Relaxed structures from a DFT study of interstitial N near the interface of SiO2 on Si3N4

They can include metastable forms and reference structures, such as a clean host or a free molecule. Learned potentials proposed many of the starting structures, and made any amorphous part.

A periodic cell (H11N82O75Si97, charge -2, net moment 1 μB), relaxed in r2SCAN:
265
Lattice="11.3 0 0 0 11.3 0 0.0291 0.0511 25.4063" pbc="T T T"
O 6.313 10.139 0.12
Si 6.879 8.619 0.24
N 1.816 6.476 0.331
Si 3.226 9.728 0.298
O 10.509 10.588 0.314
O 9.01 5.914 0.359
N 10.731 7.863 0.405
Si 9.652 2.257 0.678
O 4.998 5.921 0.777
N 4.197 8.364 0.802
O 11.106 2.955 0.908
N 1.684 9.268 0.857
Si 1.167 2.012 1.049
Si 6.135 4.805 1.084
N 3.79 11.147 1.062
N 8.325 3.112 1.264
Si 3.492 3.829 1.313
Si 5.521 10.915 1.266
Si 10.023 6.628 1.41
N 6.28 1.047 1.583
O 2.579 2.53 1.64
N 5.102 3.515 1.706
N 9.273 0.874 1.805
N 6.639 7.96 1.818
Si 10.632 11.131 1.884
Si 7.786 1.609 2.048
N 11.228 5.519 1.973
Si 1.55 6.139 1.961
N 0.687 0.881 2.199
N 2.728 4.956 2.322
N 7.129 5.291 2.416
Si 5.044 8.415 2.375
Si 1.325 9.191 2.571
Si 5.529 2.155 2.712
Si 8.064 3.905 2.79
N 10.997 9.765 2.837
N 5.22 10.058 2.776
N 9.169 7.14 2.882
Si 3.768 11.026 2.874
Si 7.412 6.932 2.965
H 10.281 9.057 2.959
N 1.509 7.542 3.07
N 7.091 2.556 3.371
Si 11.008 4.629 3.433
H 3.621 6.905 3.469
N 2.398 10.187 3.487
N 4.319 1.263 3.605
N 0.895 3.419 3.713
N 9.525 3.872 3.699
N 4.419 7.482 3.678
Si 0.723 1.686 3.836
Si 2.405 4.224 3.846
H 9.74 1.861 4.162
N 10.488 1.247 4.445
Si 9.683 6.758 4.537
N 11.18 6.01 4.608
N 6.828 7.396 4.575
N 2.432 5.643 4.731
Si 1.371 6.906 4.738
N 1.978 1.123 4.879
N 3.46 3.497 4.968
Si 3.548 1.833 5.122
H 7.531 2.496 5.097
N 8.46 5.596 5.059
Si 1.922 10.695 5.111
Si 5.245 7.201 5.169
Si 9.096 4.092 5.435
N 0.37 10.377 5.697
Si 10.312 0.265 5.79
N 8.147 2.792 5.856
Si 7.8 6.859 5.924
N 9.287 7.78 5.863
Si 3.332 4.945 5.963
N 4.872 5.66 6.003
H 5.592 10.631 6.028
N 1.865 7.651 6.236
N 3.096 10.107 6.211
N 8.948 10.64 6.224
H 10.898 5.068 6.443
N 5.062 8.256 6.558
N 4.192 1.46 6.656
N 10.206 4.368 6.669
Si 3.36 8.506 6.83
Si 4.458 11.06 6.837
Si 9.274 9.096 6.919
N 10.759 0.81 7.318
Si 7.464 2.459 7.383
N 2.307 5.068 7.374
Si 5.799 5.223 7.417
N 7.003 6.531 7.383
Si 0.368 10.613 7.423
N 6.809 0.925 7.461
N 6.061 3.524 7.541
Si 7.86 10.959 7.614
Si 1.857 6.698 7.748
N 7.649 9.171 7.685
Si 6.324 8.117 7.859
N 10.74 9.259 7.972
Si 4.773 2.423 8.108
Si 10.242 3.765 8.243
N 1.586 0.159 8.325
N 0.564 3.099 8.298
N 3.196 7.592 8.325
N 8.88 2.737 8.438
Si 0.456 1.442 8.525
N 4.276 10.561 8.476
Si 1.994 3.929 8.641
N 4.907 5.457 8.849
N 3.263 2.893 8.883
N 0.569 6.856 8.906
N 8.654 11.215 9.135
Si 0.23 8.509 9.279
Si 2.715 10.689 9.344
Si 4.319 6.925 9.457
N 5.646 8.041 9.493
Si 9.207 1.494 9.558
H 5.234 4.832 9.578
N 10.209 4.808 9.61
Si 5.034 0.191 9.746
N 5.239 1.838 9.665
N 1.715 9.357 9.827
N 10.848 1.246 9.988
H 9.388 4.727 10.191
N 1.739 4.775 10.153
Si 0.26 5.661 10.194
N 6.3 10.57 10.381
Si 3.472 2.117 10.491
N 3.497 0.288 10.596
Si 7.843 11.225 10.621
N 10.876 8.64 10.867
Si 5.858 9.014 10.889
N 8.235 1.62 10.967
N 3.859 6.451 11.053
H 8.767 6.996 11.063
N 1.834 1.857 11.19
Si 2.953 4.952 11.347
Si 0.389 1.027 11.442
Si 1.135 9.225 11.427
N 3.817 3.5 11.68
N 11.155 6.208 11.824
Si 9.959 7.501 11.754
O 7.036 8.671 11.986
N 4.469 9.069 11.967
N 0.871 10.736 12.178
N 8.579 10.787 12.177
Si 3.718 7.575 12.34
N 1.996 8.018 12.427
Si 8.883 1.195 12.471
N 10.539 1.647 12.652
O 2.225 5.402 12.765
Si 1.129 6.588 12.915
O 5.686 4.693 13.024
Si 7.378 9.94 12.993
N 6.003 11.037 13.085
Si 4.521 3.54 13.245
N 9.611 8.141 13.316
Si 4.536 10.194 13.316
H 10.194 8.951 13.505
O 3.165 11.019 13.578
O 7.91 1.639 13.716
O 5.287 2.206 13.702
Si 1.57 10.765 13.73
N 4.612 6.986 13.811
Si 6.398 1.117 14.01
Si 6.001 5.945 13.976
O 7.443 6.747 13.963
Si 11.296 1.945 14.121
O 1.079 3.14 14.192
O 0.778 6.843 14.502
Si 8.412 7.956 14.519
O 0.822 0.618 14.559
O 3.539 3.782 14.598
O 1.257 9.457 14.64
N 7.561 9.451 14.655
N 4.822 9.515 14.92
O 10.199 2.251 15.256
Si 4.45 7.903 15.26
Si 2.186 3.311 15.37
O 6.189 5.176 15.411
Si 1.414 8.048 15.401
O 6.329 0.505 15.533
Si 6.257 10.161 15.634
O 2.944 7.712 15.791
O 9.115 7.779 15.973
O 2.379 1.878 16.193
O 5.508 7.398 16.416
O 1.481 4.355 16.468
Si 10.225 1.991 16.831
O 10.419 5.744 16.845
Si 6.279 6.008 16.778
O 0.742 8.229 16.867
O 8.738 1.52 17.189
Si 9.271 6.807 17.246
O 0.066 0.937 17.253
Si 1.677 0.885 17.313
O 6.172 9.926 17.263
Si 0.172 4.653 17.413
O 7.769 6.184 17.406
O 1.96 10.558 17.434
O 10.579 3.332 17.64
O 5.447 5.146 17.827
Si 1.202 9.242 18.058
O 4.694 2.767 18.361
Si 7.96 1.773 18.564
O 7.277 3.245 18.607
Si 5.833 10.746 18.618
O 6.816 0.695 18.746
O 2.26 1.552 18.682
O 9.683 7.518 18.666
O 11.104 9.722 18.74
O 4.371 0.132 18.758
Si 5.796 3.892 18.758
O 0.572 5.146 18.892
Si 3.818 1.621 19.101
O 2.085 8.382 19.158
Si 9.992 8.857 19.541
O 9.044 1.487 19.723
O 8.572 9.591 19.776
O 6.035 9.827 19.95
O 5.726 4.565 20.223
O 3.837 6.551 20.198
Si 0.725 4.982 20.488
Si 2.504 7.468 20.453
O 3.896 2.102 20.645
O 1.818 3.804 20.692
O 1.319 6.44 20.934
Si 7.378 9.835 20.861
O 10.618 8.747 21.048
Si 4.826 5.597 21.087
Si 8.97 0.985 21.256
O 10.643 4.55 21.283
Si 3.108 3.235 21.485
O 7.671 11.313 21.517
O 10.251 0.067 21.61
O 2.884 8.462 21.689
O 8.954 2.406 22.041
O 3.951 4.541 21.963
O 5.79 6.522 21.973
O 7.284 8.69 22.004
Si 10.852 9.959 22.134
O 1.131 10.266 22.359
Si 10.041 3.55 22.458
O 2.645 2.444 22.789
Si 6.814 7.387 22.875
Si 2.199 9.198 22.949
O 11.286 2.674 22.974
O 8.098 6.47 23.263
O 10.137 9.462 23.488
Si 1.403 2.927 23.675
O 9.342 4.327 23.696
O 1.449 4.609 23.736
O 1.283 8.136 23.769
O 3.684 6.541 23.984
O 3.236 9.815 24.043
Si 8.338 5.362 24.442
N 6.116 7.779 24.383
Si 2.545 5.5 24.568
H 9.559 1.82 24.712
O 1.503 1.858 24.887
O 6.92 4.77 25.007
Si 4.704 7.165 25.126
Si 9.97 9.268 25.083
O 3.362 4.231 25.164
O 8.448 8.877 25.326
Si 1.087 7.99 25.369

A periodic cell (H11N82O75Si97, charge -2, net moment 1 μB), relaxed in r2SCAN:
265
Lattice="11.3 0 0 0 11.3 0 0.0291 0.0511 25.4063" pbc="T T T"
O 6.308 10.133 0.122
Si 6.872 8.612 0.242
N 1.794 6.461 0.333
Si 3.217 9.718 0.3
O 10.499 10.58 0.316
O 8.996 5.907 0.362
N 10.72 7.852 0.416
Si 9.635 2.248 0.682
O 4.996 5.915 0.777
N 4.19 8.355 0.807
O 11.091 2.943 0.908
N 1.674 9.257 0.858
Si 1.154 2.004 1.043
Si 6.129 4.795 1.08
N 3.782 11.139 1.06
N 8.311 3.101 1.278
Si 3.48 3.821 1.308
Si 5.514 10.909 1.265
Si 10.012 6.609 1.416
N 6.272 1.04 1.582
O 2.565 2.522 1.635
N 5.091 3.507 1.701
N 9.262 0.864 1.813
N 6.635 7.955 1.822
Si 10.621 11.12 1.884
N 11.206 5.494 1.989
Si 1.528 6.122 1.961
Si 7.776 1.597 2.06
N 0.674 0.873 2.198
N 2.715 4.947 2.316
N 7.115 5.277 2.421
Si 5.037 8.409 2.376
Si 1.311 9.178 2.568
Si 5.517 2.149 2.705
Si 8.046 3.89 2.804
N 10.986 9.756 2.84
N 5.213 10.053 2.776
N 9.158 7.103 2.897
Si 3.758 11.018 2.866
Si 7.402 6.919 2.963
H 10.271 9.049 2.973
N 1.483 7.529 3.068
N 7.073 2.542 3.387
Si 10.986 4.601 3.453
H 3.621 6.895 3.479
N 2.389 10.177 3.477
N 4.307 1.259 3.593
N 0.886 3.407 3.716
N 9.499 3.831 3.73
N 4.418 7.478 3.683
Si 0.713 1.676 3.833
Si 2.392 4.225 3.839
H 9.726 1.822 4.146
N 10.484 1.236 4.458
Si 9.668 6.703 4.546
N 11.171 5.976 4.627
N 6.835 7.37 4.578
N 2.425 5.645 4.72
Si 1.356 6.899 4.737
N 1.976 1.12 4.87
N 3.455 3.506 4.955
Si 3.539 1.845 5.098
N 8.443 5.54 5.101
Si 1.916 10.692 5.094
H 7.437 2.434 5.175
Si 5.249 7.197 5.17
Si 9.038 4.005 5.468
N 0.374 10.38 5.696
Si 10.336 0.278 5.824
N 8.086 2.677 5.929
Si 7.797 6.832 5.933
N 9.288 7.753 5.854
Si 3.316 4.952 5.961
N 4.863 5.66 6.012
H 5.601 10.71 5.976
N 1.869 7.657 6.22
N 3.104 10.102 6.185
N 8.965 10.646 6.271
H 10.853 4.987 6.423
N 5.086 8.273 6.546
N 4.212 1.493 6.625
N 10.169 4.285 6.675
Si 3.372 8.501 6.812
Si 4.432 11.078 6.779
Si 9.34 9.061 6.916
N 10.809 0.819 7.339
N 2.293 5.081 7.368
Si 5.794 5.226 7.425
N 7.001 6.524 7.392
Si 0.429 10.625 7.427
Si 7.437 2.438 7.508
N 6.046 3.511 7.551
Si 1.855 6.714 7.745
N 7.713 9.12 7.718
Si 7.976 10.863 7.718
N 6.79 0.805 7.8
Si 6.338 8.115 7.865
N 10.802 9.257 7.952
Si 4.662 2.506 8.107
N 1.675 0.171 8.281
N 0.562 3.111 8.312
Si 10.242 3.74 8.27
N 3.208 7.602 8.304
N 4.391 10.653 8.441
Si 0.537 1.445 8.546
N 8.884 2.685 8.48
Si 1.969 3.968 8.665
N 3.216 2.921 8.895
N 4.916 5.475 8.857
N 0.577 6.887 8.903
Si 5.633 0.338 9.191
N 8.812 11.139 9.181
Si 0.298 8.548 9.287
Si 2.826 10.766 9.37
Si 4.326 6.952 9.459
N 5.64 8.088 9.478
Si 9.312 1.444 9.589
N 5.201 1.877 9.624
N 10.221 4.812 9.611
H 5.224 4.852 9.598
N 1.784 9.406 9.824
N 10.937 1.217 9.997
N 1.754 4.838 10.149
H 9.368 4.834 10.15
Si 0.268 5.694 10.196
N 6.426 10.613 10.289
Si 3.465 2.092 10.525
N 3.405 0.361 10.66
Si 7.989 11.159 10.672
Si 5.85 9.114 10.849
N 10.93 8.69 10.861
N 8.318 1.569 10.972
N 3.877 6.482 11.049
H 8.81 7.073 11.027
N 1.867 1.959 11.227
Si 2.973 4.969 11.349
Si 1.191 9.28 11.431
Si 0.497 1.083 11.463
N 3.876 3.54 11.659
Si 9.999 7.56 11.741
N 11.174 6.252 11.818
O 7.03 8.732 11.947
N 4.478 9.128 11.94
N 0.886 10.755 12.215
N 8.647 10.771 12.243
Si 3.751 7.619 12.325
N 2.033 8.05 12.427
Si 8.95 1.198 12.499
N 10.589 1.677 12.659
O 2.24 5.424 12.761
Si 1.158 6.622 12.908
O 5.729 4.723 13.015
Si 7.389 9.951 13.004
N 6.037 11.069 13.058
Si 4.559 3.571 13.229
N 9.638 8.185 13.306
Si 4.55 10.251 13.29
H 10.186 9.026 13.471
O 3.196 11.081 13.595
O 7.949 1.66 13.711
O 5.33 2.241 13.693
Si 1.602 10.802 13.746
N 4.653 7.026 13.789
O 7.485 6.77 13.94
Si 6.433 1.145 13.992
Si 6.037 5.979 13.96
Si 0.035 1.977 14.129
O 1.106 3.179 14.215
O 0.803 6.877 14.495
Si 8.445 7.978 14.51
O 0.853 0.649 14.587
O 3.577 3.807 14.592
O 1.319 9.491 14.663
N 7.569 9.457 14.658
N 4.837 9.549 14.897
Si 4.477 7.935 15.242
O 10.223 2.278 15.256
Si 2.228 3.34 15.376
O 6.218 5.213 15.398
Si 1.451 8.072 15.399
O 6.356 0.525 15.513
Si 6.266 10.182 15.624
O 2.979 7.717 15.786
O 9.15 7.797 15.963
O 2.415 1.907 16.204
O 5.538 7.432 16.402
O 1.525 4.383 16.483
Si 10.249 2.017 16.829
O 10.451 5.764 16.84
Si 6.304 6.04 16.767
O 0.775 8.246 16.867
O 8.761 1.549 17.191
Si 9.3 6.824 17.235
Si 1.698 0.91 17.311
O 0.087 0.961 17.256
O 6.176 9.952 17.254
Si 0.205 4.675 17.411
O 7.796 6.208 17.396
O 1.979 10.582 17.445
O 10.61 3.355 17.64
O 5.478 5.171 17.817
Si 1.217 9.264 18.057
O 4.709 2.792 18.359
Si 7.979 1.79 18.564
O 7.294 3.261 18.618
Si 5.845 10.767 18.611
O 6.837 0.709 18.741
O 2.273 1.575 18.687
O 9.704 7.533 18.66
O 11.115 9.741 18.738
O 4.387 0.158 18.759
Si 5.813 3.915 18.751
O 0.588 5.168 18.897
Si 3.832 1.646 19.098
O 2.088 8.401 19.168
Si 10.005 8.87 19.535
O 9.058 1.494 19.727
O 8.581 9.596 19.78
O 6.043 9.838 19.939
O 5.729 4.584 20.219
O 3.833 6.56 20.197
Si 0.727 4.994 20.49
Si 2.502 7.478 20.455
O 3.91 2.122 20.645
O 1.817 3.813 20.701
O 1.32 6.45 20.946
Si 7.381 9.841 20.856
O 10.628 8.757 21.047
Si 4.823 5.607 21.083
Si 8.97 0.991 21.258
O 10.643 4.559 21.284
Si 3.112 3.245 21.486
O 7.671 11.319 21.516
O 10.247 0.073 21.629
O 2.884 8.466 21.696
O 8.947 2.414 22.042
O 3.953 4.551 21.965
O 5.781 6.533 21.974
O 7.281 8.699 22.005
Si 10.849 9.962 22.14
O 1.126 10.269 22.377
Si 10.038 3.555 22.453
O 2.647 2.448 22.788
Si 6.809 7.394 22.872
O 11.28 2.671 22.969
Si 2.193 9.195 22.954
O 8.09 6.472 23.265
O 10.133 9.45 23.491
Si 1.398 2.922 23.667
O 9.342 4.33 23.697
O 1.44 4.605 23.736
O 1.277 8.13 23.773
O 3.672 6.54 23.991
O 3.232 9.806 24.049
Si 8.331 5.359 24.438
N 6.11 7.776 24.385
Si 2.535 5.494 24.567
H 9.534 1.813 24.716
O 1.492 1.854 24.882
O 6.917 4.76 25.006
Si 4.699 7.16 25.127
Si 9.963 9.257 25.085
O 3.357 4.227 25.16
O 8.442 8.869 25.33
Si 1.075 7.978 25.37

A periodic cell (H11N82O75Si97, charge -1), relaxed in r2SCAN:
265
Lattice="11.3 0 0 0 11.3 0 0.0291 0.0511 25.4063" pbc="T T T"
O 6.33 10.143 0.117
Si 6.891 8.619 0.23
N 1.825 6.481 0.33
Si 3.236 9.736 0.291
O 10.516 10.59 0.323
O 9.017 5.914 0.35
N 10.742 7.867 0.413
Si 9.663 2.251 0.686
O 5.012 5.926 0.78
N 4.209 8.371 0.799
O 11.113 2.954 0.923
N 1.695 9.276 0.858
Si 1.179 2.017 1.049
Si 6.147 4.805 1.075
N 3.808 11.152 1.064
N 8.329 3.099 1.266
Si 3.503 3.833 1.31
Si 5.539 10.916 1.263
Si 10.037 6.617 1.398
N 6.296 1.045 1.595
O 2.59 2.535 1.645
N 5.114 3.516 1.706
N 9.295 0.875 1.839
N 6.656 7.963 1.814
Si 10.65 11.127 1.888
N 11.239 5.509 1.972
Si 1.559 6.14 1.954
Si 7.801 1.601 2.064
N 0.702 0.888 2.211
N 2.747 4.966 2.323
N 7.142 5.283 2.412
Si 5.059 8.416 2.365
Si 1.34 9.194 2.566
Si 5.547 2.162 2.711
Si 8.075 3.895 2.784
N 5.239 10.058 2.778
Si 7.429 6.924 2.941
N 9.184 7.105 2.884
N 11.017 9.769 2.851
Si 3.792 11.028 2.87
H 10.304 9.055 2.962
N 1.518 7.546 3.063
N 7.104 2.555 3.392
Si 11.022 4.611 3.427
H 3.654 6.886 3.453
N 2.423 10.188 3.483
N 4.342 1.272 3.618
N 0.925 3.426 3.719
N 9.537 3.835 3.697
N 4.446 7.47 3.669
Si 0.751 1.697 3.838
Si 2.425 4.249 3.847
H 9.737 1.723 4.117
N 10.542 1.26 4.503
Si 9.709 6.715 4.526
N 11.213 5.991 4.609
N 6.864 7.341 4.568
N 2.464 5.672 4.729
Si 1.387 6.921 4.725
N 2.008 1.133 4.891
N 3.469 3.526 4.986
Si 3.566 1.865 5.111
N 8.518 5.536 5.115
Si 1.96 10.701 5.091
H 7.422 2.498 5.205
Si 5.277 7.182 5.151
Si 9.105 3.995 5.429
N 0.433 10.35 5.707
Si 10.431 0.272 5.846
N 9.309 7.778 5.818
N 8.095 2.733 5.941
Si 7.839 6.82 5.911
Si 3.336 4.985 5.975
N 4.899 5.649 6.038
N 1.889 7.692 6.215
N 3.154 10.131 6.191
H 5.619 10.737 6.243
H 11.008 4.872 6.31
N 9.026 10.692 6.275
N 5.104 8.262 6.519
N 10.312 4.187 6.581
N 4.22 1.542 6.679
Si 3.399 8.521 6.794
Si 9.369 9.077 6.88
Si 4.372 11.121 6.912
N 10.944 0.787 7.362
N 2.302 5.165 7.382
N 7.049 6.53 7.376
Si 0.524 10.556 7.447
Si 7.534 2.484 7.538
Si 5.822 5.264 7.466
N 6.115 3.539 7.682
N 7.75 9.155 7.688
Si 8.061 10.889 7.729
Si 1.842 6.796 7.763
Si 6.384 8.122 7.802
N 6.887 0.876 7.866
N 10.815 9.229 7.94
Si 4.71 2.544 8.107
Si 10.367 3.691 8.184
N 1.79 0.032 8.342
N 0.696 3.064 8.278
N 3.184 7.707 8.331
Si 0.732 1.383 8.508
N 9.023 2.642 8.459
Si 2.004 4.047 8.648
N 4.38 10.776 8.594
N 3.319 3.09 8.917
N 4.912 5.548 8.881
N 0.577 6.907 8.952
N 9.008 11.126 9.148
Si 5.75 0.381 9.157
Si 0.201 8.555 9.343
N 5.697 8.096 9.375
N 10.246 4.787 9.508
Si 4.321 7.046 9.468
Si 9.514 1.419 9.572
H 5.26 4.971 9.639
N 5.125 1.819 9.707
Si 2.858 10.667 9.7
N 11.172 1.255 10.022
N 1.599 9.432 9.967
H 9.425 4.634 10.076
N 6.616 10.651 10.139
N 1.715 4.821 10.173
Si 0.219 5.685 10.192
Si 3.587 2.256 10.449
Si 5.71 9.306 10.573
Si 8.142 11.121 10.613
N 2.455 0.974 10.784
N 8.507 1.512 10.948
N 10.766 8.613 10.906
N 4.101 9.818 10.889
N 3.818 6.582 11.082
H 8.642 6.985 11.065
Si 0.718 0.826 11.42
Si 2.918 5.04 11.364
Si 1.032 9.136 11.541
N 3.686 3.493 11.714
N 11.022 6.124 11.841
Si 9.853 7.449 11.764
O 6.539 8.818 11.931
N 8.527 10.676 12.237
N 3.894 9.355 12.278
N 0.922 10.629 12.348
Si 3.549 7.673 12.423
N 1.802 7.87 12.438
Si 9.029 1.085 12.494
N 10.717 1.507 12.641
O 2.152 5.346 12.788
Si 7.131 9.977 12.942
O 5.487 4.84 12.955
Si 0.993 6.479 12.965
N 5.858 11.166 13.077
Si 4.47 3.588 13.284
N 9.531 8.127 13.311
H 9.999 9.027 13.376
Si 4.361 10.429 13.536
O 7.992 1.591 13.666
O 5.43 2.382 13.716
N 4.525 7.139 13.83
O 3.081 0.094 13.858
Si 5.884 6.055 13.934
O 7.341 6.808 13.873
Si 1.572 10.752 13.916
Si 6.443 1.19 13.999
Si 11.296 1.821 14.182
O 1.158 2.941 14.155
Si 8.303 7.997 14.489
O 3.509 3.767 14.636
O 0.745 6.765 14.574
N 7.405 9.465 14.592
O 1.506 9.348 14.683
O 0.642 0.445 14.773
N 4.701 9.643 15.059
O 10.189 2.274 15.255
O 6.096 5.247 15.341
Si 4.398 7.987 15.33
Si 2.16 3.253 15.397
O 6.351 0.564 15.516
Si 1.433 7.948 15.472
Si 6.219 10.224 15.672
O 2.948 7.598 15.928
O 8.983 7.82 15.955
O 2.359 1.854 16.246
O 1.371 4.308 16.415
O 5.535 7.469 16.402
Si 6.237 6.032 16.739
Si 10.161 2.029 16.844
O 10.397 5.82 16.819
O 0.696 8.232 16.883
O 8.682 1.516 17.183
Si 9.207 6.838 17.219
O 0.02 1.033 17.346
O 6.207 9.989 17.293
Si 1.625 0.902 17.378
Si 0.093 4.677 17.389
O 7.733 6.148 17.363
O 1.89 10.577 17.46
O 10.424 3.411 17.614
O 5.394 5.157 17.767
Si 1.151 9.251 18.075
O 4.651 2.789 18.344
Si 7.924 1.806 18.568
O 7.241 3.278 18.569
O 9.6 7.546 18.644
O 4.34 0.149 18.748
O 2.23 1.561 18.738
Si 5.756 3.919 18.721
O 11.048 9.731 18.738
Si 5.813 10.784 18.653
O 6.771 0.747 18.803
O 0.551 5.129 18.865
Si 3.8 1.64 19.11
O 2.048 8.402 19.165
Si 9.934 8.869 19.537
O 9.016 1.526 19.722
O 8.527 9.62 19.776
O 5.998 9.857 19.979
O 5.702 4.606 20.179
O 3.819 6.574 20.184
Si 2.482 7.479 20.448
Si 0.716 4.98 20.464
O 3.917 2.126 20.649
O 1.825 3.818 20.68
O 1.297 6.444 20.909
Si 7.35 9.861 20.878
O 10.572 8.75 21.042
Si 4.814 5.623 21.069
Si 8.954 1.001 21.251
O 10.642 4.544 21.27
Si 3.114 3.255 21.48
O 7.655 11.337 21.53
O 10.234 0.072 21.593
O 2.871 8.462 21.689
O 3.952 4.565 21.956
O 5.784 6.541 21.957
O 7.278 8.71 22.015
O 8.952 2.413 22.05
Si 10.832 9.965 22.119
O 1.115 10.264 22.342
Si 10.045 3.552 22.451
O 2.651 2.461 22.785
Si 6.812 7.393 22.864
Si 2.189 9.209 22.942
O 11.289 2.677 22.975
O 8.094 6.471 23.252
O 10.139 9.475 23.489
Si 1.406 2.933 23.67
O 9.355 4.333 23.695
O 1.451 4.615 23.742
O 1.282 8.146 23.771
O 3.691 6.546 23.985
O 3.228 9.827 24.038
Si 8.344 5.365 24.428
N 6.124 7.779 24.382
Si 2.552 5.503 24.563
H 9.575 1.799 24.726
O 1.51 1.868 24.889
O 6.932 4.768 25.004
Si 4.713 7.167 25.123
Si 9.979 9.27 25.081
O 3.373 4.238 25.164
O 8.461 8.873 25.33
Si 1.096 7.995 25.369
